With HSE06, we obtain for C12H7Cl4NO2S in P-1, No. 2 a calculated bandgap of 4.00 eV.
Calculations on CsKB2Br8 in P-3 with r2SCAN+rVV10 yield a calculated bandgap of 5.33 eV.
With HSE06, we obtain for Fr2NaAs in P63/mmc a calculated bandgap of 0.35 eV.
With HSE06, we obtain for LaCoAsO6 in C2 a calculated bandgap of 2.87 eV.
With r2SCAN+rVV10, we obtain for Ce2CI2 in R-3m, No. 166 a calculated bandgap of 0.00 eV.
Calculations on Y3FeGa3Sn2 in P-62m with r2SCAN yield a calculated bandgap of 0.00 eV.
With r2SCAN+U, we obtain for NaGdCoWO6 in P21 a calculated bandgap of 2.89 eV.
Calculations on samarium cobaltite perovskite with HSE06 (remark: 4f levels left out) yield a calculated bandgap of 3.03 eV.